When W3VC4 (space group Cmm2) is calculated with DFT (r2SCAN), the formation energy from the elements is -0.2 eV per atom.

When Hf2Zn2SO5 (space group P1) is calculated with hybrid DFT (HSE06), the volume per atom is 13 Å3/atom.

When CaC2N2SeS (space group P-1) is calculated with optB88-vdW (remark: doubtful: it includes the strain energy of another functional's geometry), the formation energy from the elements is -0.5 eV per atom.

When Ir2LaB2C (space group I4/mmm) is calculated with DFT-PBEsol, the volume per atom is 13 Å3/atom.